Calculated properties

Calculations on Hf3Ti5Si8 (space group Pm) (+0.5% biaxial strain in the (001) plane) with PBE yield an E(ε) − E(0) of 0.648 meV atom⁻¹ and a mean in-plane stress (negative in compression) of 1.528 GPa.
With PBEsol, we obtain for MgZnGaAl3O8 (space group R3m, #160) (+0.8% equibiaxial strain in (0001)) an εzz (z normal to the (0001) plane) of -0.451 %.
With PBEsol, we obtain for YIn5N6 (space group P-3m1, #164) a polycrystalline shear modulus in the Voigt-Reuss-Hill approximation of 98.65 GPa, an E_Hill of 249.2 GPa, a C11 of 326.4 GPa, a C12 of 109.3 GPa and a C13 of 94.85 GPa.
With HSE06@PBE, we obtain for ZrSnHf2Si4O16 (space group Immm) a calculated minimum direct energy gap of 4.031 eV.
With r2SCAN, we obtain for hexagonal delafossite ScCuO2 (+2.4% biaxial strain parallel to (10-10), zero out-of-plane strain) an E(ε) − E(0) of 17.82 meV atom⁻¹ and a mean in-plane stress (negative in compression) of 8.838 GPa.
Calculations on LiCuO (space group I4/mmm, #139) with HSE06 yield a calculated E_gap of 2.4 eV.
With SevenNet-0 (machine-learned potential), we obtain for InSbOF5 (space group C2/m, #12) a bulk modulus of 23 GPa.
Calculations on SnPb2Se2Te (space group Immm, #71) with PBE yield a cell volume per atom of 31 A^3/atom.
Calculations on KCaCrO3 (space group Cmce, #64) with PBE+U yield a cell volume per atom of 15 A^3/atom.
Calculations on cubic LaFeO3 (space group Pm-3m, #221) (at 2 gigapascals) with PBEsol yield a magnetic moment of 0.6 μ_B/atom. Measurements on LaFeO3 (orthorhombic perovskite, Pnma) at ambient pressure find a saturation moment per atom of 0.0088 μB (single crystal, in a saturating field, weak ferromagnetic moment of canted antiferromagnet).
Calculations on V4Ni4SnSi3 (space group P-43m, #215) (-2.4% [111] uniaxial strain) with MACE-MPA-0 (machine-learned potential) yield an E(ε) − E(0) of 4.475 meV atom⁻¹ and an applied uniaxial stress (σ > 0 for tension) of -4.120 GPa.
Calculations on YTaBr7Cl (space group P1, #1) with PBE+D3(BJ) yield a cell length a of 6.507 Å, a b lattice parameter of 6.560 Å, a c of 7.788 Å, a crystal density of 4.467 g/cm³ and a ⟨dNN⟩ of 2.536 Å.